Simulation summary

* intermetallic MnPt3Ni12 in P4/mmm, no. 123: PET-OMat-S (machine-learned potential) volume 12 Å³ per atom
* RuNi7Ge4 in P-3m1: SevenNet-0 (machine-learned potential) volume 12 Å³ per atom
* As3B7Sb4 in R3, no. 146: r2SCAN volume 16 Å³ per atom
* BaAu2Si (barium gold silicide) in P6_3/mmc, no. 194: PET-OMAD-S (machine-learned potential) volume 24 Å³ per atom
* Cd2HgSe3 in Imm2: r2SCAN volume 29 Å³ per atom
* MgTa2S4 (magnesium tantalum sulfide) in Imm2, no. 44: HSE06 volume 18 Å³ per atom
* ordered PbSn0.5Si0.5P2 in I-4, no. 82: r2SCAN+rVV10 volume 24 Å³ per atom
* Al2TaC2 (aluminum tantalum carbide) in Immm, no. 71, pressurized to 1.5 GPa: HSE06 volume 12 Å³ per atom
* Be2SnPbSb4 (beryllium tin lead antimonide) in I-4, no. 82: r2SCAN volume 29 Å³ per atom
* CdCrRh2 in P4/mmm: PET-OMat-S (machine-learned potential) volume 15 Å³ per atom
* FeB-type GeZr: CHGNet 0.3.0 (machine-learned potential) volume 19 Å³ per atom
* intermetallic Mo3Rh2Cu3 in R32, no. 155: MS1 volume 14 Å³ per atom